{"formula": "reaction Ru(dmbd)* → Ru* + dmbd* on Ru(10-11)", "case": "dmbd: 2,3-dimethylbutadiene", "xc": "rev-vdW-DF2", "remark": "this method puts whole depositions too far uphill", "reaction energy at infinite separation of the adsorbed species [eV]": -0.22}
{"formula": "*CH2OH → *HCHO + *H over W(110)", "xc": "optB88-vdW//rev-vdW-DF2", "remark": "not checked against measurements", "reaction energy at infinite separation of the adsorbed species [eV]": -1.23}
{"formula": "bond-breaking step that turns adsorbed CH3CH2CH2 into adsorbed CH3CHCH2 plus hydrogen adatom on N/Ti-terminated TiN(100)", "xc": "optB88-vdW//rev-vdW-DF2", "remark": "not checked against measurements", "reaction energy at infinite separation of the adsorbed species [eV]": 0.68}
{"formula": "SiF4_ads → SiF3_ads + F_ads on silicon-terminated NiSi2(111)", "xc": "rev-vdW-DF2", "remark": "not checked against measurements", "reaction energy at infinite separation of the adsorbed species [eV]": -0.58}
{"formula": "SiO2 (amorphous)", "case": "reaction Si-O + H2S → Si-SH + H-O of one molecule with one Si-O bond, attack at the Si of one SiO4 unit, 1.61 Å bond taken as typical, leaving O shared by 2 Si with a bridging angle of 158°", "xc": "r2SCAN+rVV10", "remark": "this method missed its lab check on reaction energies; a learned potential made the glass", "reaction energy relative to the gas-phase molecule and the pristine glass (negative = exothermic) [eV]": 1.51}
{"formula": "surface reaction SiH(ads) → H(ads) + Si(ads) on Mo(111)", "xc": "r2SCAN+rVV10//rev-vdW-DF2", "remark": "not checked against measurements", "reaction energy at infinite separation of the adsorbed species [eV]": -0.50}
{"formula": "the reaction CCHCH2CCCHCHC* + O* → CCHCHCCCH2CC* + OH* on Ir(211)", "xc": "r2SCAN+rVV10//rev-vdW-DF2", "remark": "not checked against measurements", "reaction energy at infinite separation of the adsorbed species [eV]": 0.52}
{"formula": "ligand detachment step on RuAl(100) with Al termination (Ru(CH3CH(CH2)CH3)Cl3* → RuCl3* + CH3CH(CH2)CH3*)", "xc": "RPBE//rev-vdW-DF2", "remark": "this method puts whole depositions too far uphill; a bond is so stretched that an adsorbate may be little more than its pieces", "reaction energy at infinite separation of the adsorbed species [eV]": 0.01}